Within DFT (PBEsol), the (11$\bar{2}$0) MgO$_3$Pb surface (R3c, no. 161) (8.1 Å thin film) is found to have an average nearest-neighbor distance of 2.058 Å, a distance between the top and bottom atomic planes of the slab of 7.089 Å and a shortest interatomic distance of 1.999 Å.
the (1 1 0) CoCuNi$_2$ surface (P4mm, no. 99) (3.5 Å thin film) was studied in DFT (PBE), where its average nearest-neighbor distance equals 2.391 Å, its distance between the top and bottom atomic planes of the slab equals 1.797 Å and its shortest interatomic distance equals 2.317 Å.
the (0 1 0) BCoNi surface (Ima2, no. 46) (4.9 Å thin film) was studied in DFT (PBEsol), where its average nearest-neighbor distance equals 1.970 Å, its distance between the top and bottom atomic planes of the slab equals 3.926 Å and its shortest interatomic distance equals 1.951 Å.
Within DFT (PBEsol), the (1 1 0) Mg$_4$O$_5$Zn surface (C2/m, no. 12) (8.5 Å thin film) is found to have an average nearest-neighbor distance of 1.972 Å, a distance between the top and bottom atomic planes of the slab of 7.892 Å and a shortest interatomic distance of 1.857 Å.
Within DFT (PBE), the (100) surface of Sr4PdPb (Pmn21) (8.0 Å film) is found to have an average nearest-neighbor distance of 3.083 Å, a distance between the top and bottom atomic planes of the slab of 6.012 Å and a shortest interatomic distance of 2.837 Å.
Within DFT (PBEsol), the (001) surface of PtPb4 (Ccce) (10.0 Å film) is found to have an average nearest-neighbor distance of 2.775 Å, a distance between the top and bottom atomic planes of the slab of 8.965 Å and a shortest interatomic distance of 2.715 Å.
Within DFT (PBEsol), the (1 0 0) surface plane of SnP (tin monophosphide) (I4mm, no. 107) (7.6 Å thin film) is found to have an average nearest-neighbor distance of 2.584 Å, a distance between the top and bottom atomic planes of the slab of 5.559 Å and a shortest interatomic distance of 2.557 Å.
The (110) surface of Pb3SeTe2 (I4/mmm) (12.7 Å film) was studied in DFT (PBEsol), where its average nearest-neighbor distance equals 2.977 Å, its distance between the top and bottom atomic planes of the slab equals 9.795 Å and its shortest interatomic distance equals 2.827 Å.
the (0 1 0) GeNi$_2$Si surface (Pmn2$_1$, no. 31) (10.7 Å thin film) was studied in DFT (PBE), where its average nearest-neighbor distance equals 2.332 Å, its distance between the top and bottom atomic planes of the slab equals 9.891 Å and its shortest interatomic distance equals 2.269 Å.
Within DFT (PBE), the (0 1 0) N$_3$TiVW surface (Amm2, no. 38) (7.1 Å thin film) is found to have an average nearest-neighbor distance of 2.048 Å, a distance between the top and bottom atomic planes of the slab of 5.556 Å and a shortest interatomic distance of 1.939 Å.
Within PBE+D3(BJ), a sheet of TiSnS3Se (Pm) (1 layer) is found to have an average nearest-neighbor distance of 2.490 Å, a separation of the outermost nuclei along the surface normal of 3.108 Å, a lattice parameter along the a axis of 3.498 Å and a lattice constant b of 6.364 Å.
the (10$\bar{1}$0) Ga$_2$InN$_3$ surface (P$\bar{3}$m1, no. 164) (10.7 Å thin film) was studied in DFT (PBEsol), where its average nearest-neighbor distance equals 1.950 Å, its distance between the top and bottom atomic planes of the slab equals 10.17 Å and its shortest interatomic distance equals 1.868 Å.